DFT results

ZrSiO (P4/nmm); DFT-PBE; volume: 13.4 Å³/atom
ferroelectric lithium tantalate, +1% biaxial strain in the (0001) plane; GLLB-SC (remark: doubtful); hole mass (harmonic mean over directions): 2.624 m_e